Simulation summary

With DFT-r2SCAN, we obtain for a pair made of a substitutional C impurity at the O site and a substitutional Cl impurity at the O site in monoclinic zirconium(IV) oxide in #14 (+3 charge state, on the oxygen site with 3 zirconium neighbors between 2.05 and 2.16 Å) a Bader charge of Zr (one atom 4.4 Å from the defect's centre) of 2.62 e and a Bader charge of O (one atom 6.2 Å from the defect's centre) of -1.33 e.